DFT results

Calculations on an O atom (bonded to 3 Ga; to 1 In and 2 Ga without the defect; 2.65 Å from the defect) at interstitial H (charge -1; as H on metal; nearest metals In at 1.7 Å, Ga at 2.7 Å, In at 2.8 Å, Ga at 2.8 Å and Ga at 3.4 Å) in amorphous indium gallium oxide with an atomic In:Ga ratio of 1:1 with HSE06 on r2SCAN geometries (remark: such values missed their lab check; a learned potential made the glass; usually not the lowest form at this charge; the sign means little, as η is near 1) yield a ¹⁷O C_Q of 4.70 MHz.

With transition-state theory with Eckart tunneling on ωB97M-V//ωB97X-D3(BJ), we obtain for the gas-phase oxygen transfer NbCp(CO)3 + N2O → NbOCp(CO)3 + N2 (remark: this method missed its lab check on rates; overstated, as the saddle lies below the reactants; a far lower saddle may exist) a common logarithm of the high-pressure limiting rate coefficient in cm³ molecule⁻¹ s⁻¹ at 100 °C of -9.4, a common logarithm of the high-pressure limiting rate coefficient in cm³ molecule⁻¹ s⁻¹ at 200 °C of -9.5, a common logarithm of the high-pressure limiting rate coefficient in cm³ molecule⁻¹ s⁻¹ at 300 °C of -9.7 and a common logarithm of the high-pressure limiting rate coefficient in cm³ molecule⁻¹ s⁻¹ at 400 °C of -10.0.

Calculations on interstitial H next to interstitial H in BN [F-43m] (charge +1, spin 1/2, about C3v symmetry, nucleus: N with 4 B at 1.51 to 1.58 Å, 2.01 Å from the atom with the most spin, mean of 3 alike) with DD-PBE0 on HSE06 geometries (remark: this charge is never the stable one) yield a ¹⁴N isotropic hyperfine coupling constant of 5.75 MHz, a ¹⁴N anisotropic hyperfine constant b (A∥ = a + 2b) of 2.72 MHz, an e²Qq/h (¹⁴N) of 0.77 MHz and a ∫(ρ↑ − ρ↓) dV over the atom's Voronoi cell of 0.036 electrons.

Calculations on the elementary step HCOOH* → COOH* + H* on EtCp-covered Ir(211) (1.6 EtCp nm⁻²) (slab area 1.82 × 10⁻¹⁴ cm² per cell) with optB88-vdW//rev-vdW-DF2 (remark: the same calculation in rev-vdW-DF2 missed its lab check on clean surfaces' barriers; any barrier to entering the layer is left out) yield a transition-state level on the energy profile, with the gas-phase reactant as zero of -0.75 eV.

Calculations on the Mn-Ru pair (Mn on Cu's site and Ru on Cu's site) in Cu [Fm-3m] (108-site supercell, 4.39 Å apart, on lattice sites 4.37 Å apart, sharing 2 host neighbours, parallel moments) with RPBE on rescaled r2SCAN geometries (remark: the same calculation in r2SCAN missed its lab check on indium's pairs in Cu and Ag) yield an Eb (positive if bound) of 0.049 eV.

With HSE06-D3(BJ)//r2SCAN+rVV10, we obtain for the etch step (*Ge)2GeI2 → the surface without it + GeI2(g) (GeI2 leaving; once the site has reacted with 1 HI) on Ge(111), with one H on each top Ge atom (1.25 nm² cell) (remark: not checked against measurements; the product is barely a minimum) a ΔE to the adsorbed final state, prior to desorption of 1.57 eV.

Calculations on a Cl atom (in CH3Cl2Si; bonded to Si, and to Hf of the surface) of reacted SiMeCl3 (split into CH3Cl2Si (on Hf and O) and Cl (on Hf)) on hydroxylated monoclinic HfO2 (-111) facet with 2.3 terminal OH and 2.3 μ-OH groups per nm² (at a coverage of 0.76/nm²) with r2SCAN ΔSCF on r2SCAN+rVV10 geometries (remark: not checked against measurements; other products may be lower) yield a core-level Cl 2p3/2 binding-energy shift (relative to Cl bonded to Si in gaseous SiMeCl3) of -1.14 eV, an initial-state part of the Cl 2p3/2 shift (relative to Cl bonded to Si in gaseous SiMeCl3) of 0.19 eV and a final-state (screening) part of the Cl 2p3/2 shift (relative to Cl bonded to Si in gaseous SiMeCl3) of -1.33 eV.

With r2SCAN+rVV10//rev-vdW-DF2, we obtain for the reaction Al(C2H5)3* → Al(C2H5)2* + C2H5* on Al-terminated γ-TiAl(110) precovered with 6.6 C2H5 per nm² (1.37 nm² cell) (remark: the same calculation in rev-vdW-DF2 missed its lab check on clean surfaces' barriers; the surface itself rearranges; an adsorbed state may be short-lived; the barrier may be too high, as the path starts above the reactants' lowest state; the saddle has no imaginary mode on a rigid slab; the layer rearranges into a higher form than its reference, and a lower one may exist; may include a further rebuilding of the surface; the slab's lower magnetic state isn't used) a reaction barrier measured from the adsorbed reactant of 2.86 eV.

Calculations on SiHCl3* dissociation to SiCl3* + H* on the (100) face of Ni-terminated δ-Ni2Si, axes chosen so that b < a < c, carrying 13.4 Si per nm² (slab area 1.05 × 10⁻¹⁴ cm² per cell) with harmonic transition-state theory on RPBE//rev-vdW-DF2 (remark: the surface itself rearranges; the reactant is unbound in this method, so this means little) yield a log10(kf/s⁻¹) at 200 °C of 6.4, a log10(kf/s⁻¹) at 300 °C of 7.4 and a log10(kf/s⁻¹) at 400 °C of 8.1.

Calculations on Er-doped polar orthorhombic ZrO2 (Pca2₁) with Er on 6.25% of cation sites and charge-compensating vacancies on 1.56% of O sites (+2% biaxial strain relative to the polar phase's (111) plane, lowest-energy orientation for this phase, one Zr30Er2O63 SQS cell) with HSE06 on r2SCAN+rVV10 geometries (remark: not checked against measurements; 4f levels left out) yield a calculated band gap Eg (counting any defect levels) of 4.9 eV.

With DFT (r2SCAN), we obtain for the 12 O atoms (those within 4 Å of the defect) at an O vacancy (charge +2; the missing O was bonded to 2 In and 2 Zn; nearest metals In at 2.0 Å, In at 2.2 Å, Zn at 2.6 Å, Zn at 2.9 Å and Zn at 3.1 Å) in amorphous In-Ga-Zn oxide (In:Ga:Zn = 3:1:1) (remark: not checked against measurements; a learned potential made the glass; includes a lasting rearrangement of the glass; without the cell's charged background, about 0.2 eV higher per unit of positive charge) a mean initial-state chemical shift in O 1s binding energy with respect to the same sites in the defect-free host of 0.25 eV.

With hybrid DFT (HSE06), we obtain for oxygen interstitial defect in a-Ga-Zn-O, Ga/Zn = 5/1 (site-averaged, EF at the CBM, relative to ½O2) (remark: a learned potential made the glass; not checked against measurements, and a related check on crystals missed) a formation energy at charge 0 of 1.18 eV and a formation energy at charge -2 of -2.19 eV.

Calculations on the reaction Pt(CH3)2(cod)(g) + 2 HCHO(g) → Pt(s) + 5 C2H2(g) + 2 CO(g) + 6 H2(g) (cod: 1,5-cyclooctadiene) with RPBE//rev-vdW-DF2 (remark: this method missed its lab check, putting depositions too far uphill) yield an electronic energy change of the reaction, ΔE of 12.13 eV, a Gibbs free energy change at 200 °C for gaseous reactants and products each at 1 bar of 3.58 eV, a Gibbs free energy change at 300 °C for gaseous reactants and products each at 1 bar of 2.13 eV and a Gibbs free energy change at 400 °C for gaseous reactants and products each at 1 bar of 0.66 eV.

With DFT (r2SCAN), we obtain for an O atom (bonded to 1 Ga and 2 Zn; 2.61 Å from the defect) at interstitial H (charge +1; as a hydroxyl; nearest metals Ga at 2.4 Å, Ga at 2.5 Å, Ga at 2.6 Å, Zn at 2.9 Å and Zn at 3.1 Å) in amorphous gallium zinc oxide with an atomic Ga:Zn ratio of 1:1 (remark: not checked against measurements; a learned potential made the glass; includes a lasting rearrangement of the glass; without the cell's charged background, about 0.2 eV higher per unit of positive charge; with the core hole its sign may differ) an initial-state O 1s core-level binding energy shift relative to the O average in the defect-free film of -0.46 eV and an O 1s BE shift (initial state only, same atom, defective minus pristine) of -0.07 eV.

Calculations on Mn replacing In (MnIn) in In1 P1 (charge -1, spin 5/2, about Td symmetry, nucleus: P with 4 In at 2.56 Å, 10.55 Å from the atom with the most spin, mean of 12 alike) with PBEsol on HSE06 geometries (remark: the isotropic part lacks core polarization; in a test radical the isotropic part was over 25% off the all-electron value) yield an isotropic component of the phosphorus-31 hyperfine tensor of 1.35 MHz and a b(³¹P) (A∥ = a + 2b) of 0.11 MHz.

Calculations on the reaction Co(iPr-dad)2(g) + 2 SiH3N(CH3)2(g) → CoSi2(s) + 2 CH3NCH2(g) + 2 CH3CCH(g) + 3 C2H4(g) + 4 HCN(g) + 8 H2(g) (iPr-dad: 1,4-diisopropyl-1,4-diazabutadiene) with r2SCAN+rVV10//rev-vdW-DF2 (remark: this method missed its lab check, putting depositions too far uphill) yield an electronic energy change of the reaction, ΔE of 16.60 eV, a Gibbs free energy change at 200 °C for gaseous reactants and products each at 1 bar of 3.32 eV, a Gibbs free energy change at 300 °C for gaseous reactants and products each at 1 bar of 0.99 eV and a Gibbs free energy change at 400 °C for gaseous reactants and products each at 1 bar of -1.35 eV.

With r2SCAN+rVV10, we obtain for hydroxylated anatase TiO2(001), with 4.7 terminal OH per nm², after adsorbing 4.7 HF per nm² (1.28 nm² cell) (remark: a rebuilt layer, which a real surface needn't reach; from a provisional projection) an ICOHP_avg,after of retained O–Ti back bonds for surface O coordinated by 1 added H of -4.34 eV.

With RPBE, we obtain for a single Hf adatom on bare W-terminated WC(0001) (remark: the same calculation in r2SCAN+rVV10 missed its lab check on barriers) a lowest hopping diffusion barrier of 0.167 eV.

Calculations on the aqueous cleavage of the Si-Si bond of Si(NH2)3-SiH3 (a cluster model of silicon-rich nitride) by F⁻ (microsolvated by 3 extra waters, 1 mol/L etchant, associative route) with PBE0-D3(BJ)/SMD//B3LYP-D4 (remark: this method missed its lab check) yield a largest free energy barrier at 25 °C measured from the reactants or any preceding minimum of 61.3 kJ mol⁻¹ and a log10 of the per-bond transition state theory rate in s⁻¹ at 25 °C in 1 M etchant of 2.0.

With RPBE//r2SCAN+rVV10, we obtain for TiO2-terminated tetragonal SrTiO3 (001), originally clean, after adsorbing 5.0 HCl per square nanometre (periodic surface cell, 1.21 nm² in area) (remark: a rebuilt layer, which a real surface needn't reach) a surface-modification-induced change in vacuum level relative to the electrostatic potential at the slab center of 1.32 eV.

Calculations on interstitial Mo in wurtzite GaN [P63mc] (charge +1, spin 1/2, about C3v symmetry, nucleus: Ga with 4 N at 1.92 to 1.95 Å, 4.13 Å from the atom with the most spin, mean of 3 alike) with DD-PBE0 on HSE06 geometries (remark: the isotropic part lacks core polarization) yield an isotropic hyperfine parameter a(⁶⁹Ga) of -6.15 MHz and an axial hyperfine coupling constant b of ⁶⁹Ga (with A∥ = a + 2b) of 0.89 MHz.

Calculations on substrate-free 1L 2H-MoSe2 containing an intralayer Al interstitial with dielectric-dependent range-separated hybrid r2SCAN (remark: the same atoms are lower as another defect; its charges may be different centres; such values missed their lab check) yield an ε(0/+1) − Ev of 0.68 eV, an Ec − ε(0/+1) of 1.76 eV, a (+1/0) transition level referenced to vacuum of -5.31 eV, an ε(-1/0) − Ev of 1.31 eV, an Ec − ε(-1/0) of 1.13 eV and a (0/-1) transition level referenced to vacuum of -4.68 eV.

With r2SCAN+rVV10, we obtain for interstitial C in Al2SbAs [P-4m2] (an ordered alloy) (remark: the spin is unsure; a lower state may be missing) a number of unpaired electrons (q = +1) of 1, a number of unpaired electrons (q = 0) of 0.0, a number of unpaired electrons (q = -1) of 1, a local magnetic moment on the C atom in charge state +1, within its PAW sphere of 0.29 μB and a local magnetic moment on the C atom in charge state -1, within its PAW sphere of 0.32 μB.

Calculations on an O atom (bonded to 2 Ga and 1 Zn; 3.48 Å from the defect) at an O vacancy holding one H (charge +1; as H on metal; the missing O was bonded to 2 Ga and 2 Zn; nearest metals Zn at 1.7 Å, Ga at 1.9 Å, Ga at 2.3 Å, Zn at 2.4 Å and Ga at 3.4 Å) in non-crystalline In–Ga–Zn oxide with [In]:[Ga]:[Zn] = 1:3:2 with DFT (r2SCAN) (remark: such values missed their lab check; a learned potential made the glass) yield a ¹⁷O C_Q of 3.25 MHz and an electric-field-gradient (EFG) asymmetry η of 0.79.